First-principles data

## F2 O1 Te1 (P2₁, No. 4), holes in the valence band
HSE06+SOC results
maximum PF/τ at room temperature: 6.9 ×10¹⁰ W/(m K² s)
maximum PF/τ at 600 K: 13 ×10¹⁰ W/(m K² s)
maximum PF/τ at 900 K: 15 ×10¹⁰ W/(m K² s)